Calculated properties

| formula | symmetry | system | functional | result | observed |
|---|---|---|---|---|---|
| tetragonal ScRh4In3 | I4/mmm | neutral In monovacancy (V_In), In-rich | LDA | defect formation enthalpy ΔH_f 2.06 eV | - |
| Al4CO4 | Cmc21 | - | evGW0 from r2SCAN | evGW0 direct band gap 6.66 eV | - |
| Mg3Zn2Te5 | I-4m2 | - | r2SCAN+rVV10 | net magnetization 0.00 μB per atom | - |
| Y2RuIn | Fm-3m | - | r²SCAN | specific surface energy of the easiest face in its most favourable termination 0.95 J m-2; work function of the most stable termination of the lowest-energy surface 2.81 eV | - |
| hexagonal Mg5Hf3 | P-6m2 | - | r2SCAN+rVV10 | atomic volume 22.3 A^3/atom | - |
| orthorhombic Nb2Ge | Pnma | - | r²SCAN | crystallographic density D_x 8.36 g/cm³; ΔE vs. competing phases -16 meV/atom; cohesive energy (E_coh) 6.09 eV atom⁻¹; electronic density of states at the Fermi level N(E_F) 0.37 per eV per atom | - |
| scheelite-type hafnium germanate | - | Fe substituting for Ge (Fe_Ge) | the study of a defect (r2SCAN, against HSE06's band edges) | defect formation energy E_f (E_F at midgap, most favorable chemical potentials) 0.08 eV | - |
| (211) orthorhombic LuCoB4 surface | Pbam | nonmagnetic calculation | r²SCAN | E_surf 2.29 J m-2 | - |
| Ag3InGa2Se6 | I-4 | Ti on Ag's site | the study of a defect (r2SCAN+rVV10, against HSE06's band edges) | defect formation energy E_f (E_F at midgap, most favorable chemical potentials) 1.65 eV | - |
| tetragonal hafnium silicon selenide | P4/nmm | - | r²SCAN | specific surface energy of the easiest face in its most favourable termination 0.08 J m-2; work function of the most stable termination of the lowest-energy surface 4.75 eV | - |
| hexagonal BaZn(BO3)F | P-6 | - | HSE06 | computed E_g^dir 6.15 eV | - |
| hexagonal InAlO3 | P6_3/mmc | - | the study of doping limits (r2SCAN, against HSE06's band edges) | n-type Fermi-level limit below E_C -0.65 eV; VBM-referenced Fermi energy at the hole-doping limit 0.77 eV | - |
| monoclinic Na2Fe2Ge2N | C2/m | - | r²SCAN | crystallographic density D_x 4.56 g/cm³; ΔE vs. competing phases 94 meV/atom; cohesive energy (E_coh) 3.53 eV atom⁻¹; electronic density of states at the Fermi level N(E_F) 0.19 per eV per atom | - |
| YO(OH) | P21/m | - | r2SCAN+rVV10 | enthalpy of formation -2.92 eV atom⁻¹ | - |
| Mg3CdS4 | I-42m | - | DD-r2SCANH with spin-orbit coupling | computed band-gap energy 4.80 eV | - |
| cubic magnesium sulfide | F-43m | - | r2SCAN+rVV10, without spin-orbit coupling, over all directions | conduction-band effective mass 0.29 m0 | - |
| Pb4(CO3)Br6·H2O | P21/m | - | r2SCAN+rVV10 | net magnetization 0.00 μB per atom | - |
| (111) tetragonal Sc4Pd3Cu surface | P4/mmm | - | r²SCAN | work function Φ 3.49 eV | - |
| orthorhombic Pd3Se | Cmcm | - | r²SCAN | enthalpy of formation -0.19 eV atom⁻¹ | - |
| cubic Ba2ScAsO6 | Fm-3m | elements: metals | PBEsol | lowest antisite pair formation energy 2.23 eV | - |
| trigonal ordered Rb0.5Na2.5Bi | P3m1 | - | r2SCAN+rVV10 | crystallographic density D_x 3.77 g/cm³; ΔE vs. competing phases 27 meV/atom; cohesive energy (E_coh) 1.92 eV atom⁻¹ | - |
| tetragonal LuAg16Ga7B8Se32 | I-4 | - | HSE06 | computed band-gap energy 1.90 eV | - |
| (114) orthorhombic K3Hg8In3 surface | Immm | - | r2SCAN+rVV10 | work function Φ 3.38 eV | - |
| tetragonal ScIn3S6 | I4_1/amd | - | derived from HSE06, and from the study of doping limits (r2SCAN, against HSE06's band edges) | width of the Fermi-level window between the doping limits 1.20 eV | - |
| Ag12Zn11In12HfSe36 | P1 | - | r2SCAN+rVV10 | elastic shear modulus 15 GPa; Young's modulus 42 GPa | - |
| rhombohedral Sc6MoO12 | R-3 | - | r2SCANh | atomic volume 11.2 A^3/atom | - |
| monoclinic lithium zirconate | - | - | DD-RSH-CAM with spin-orbit coupling | computed E_g^dir − E_g (DD-RSH-CAM) 0.00 eV | - |
| orthorhombic Cd2ZnSe2S | Cmc2_1 | - | DD-r2SCANH with spin-orbit coupling | smallest vertical gap relative to the band gap E_g, both from DD-r2SCANH 0.00 eV | - |
| MgBeSn2As4 | I-4 | Sb on Sn's site | r2SCAN+rVV10, against HSE06's band edges | E_C − E_D 0.48 eV; acceptor level position above E_v 1.16 eV; deepest defect level measured from the nearest band edge 0.48 eV | - |
| cubic TiCo2Be | Fm-3m | - | r²SCAN | atomic volume 10.6 A^3/atom | - |
| (0001) trigonal CaIr2O6 surface | P-31m | - | r²SCAN | ionization energy 5.88 eV | - |
| hexagonal cadmium sulfide | P6_3mc | - | HSE06 | computed band-gap energy 2.16 eV | CdS (hexagonal (greenockite)): band gap 2.42 eV (direct) |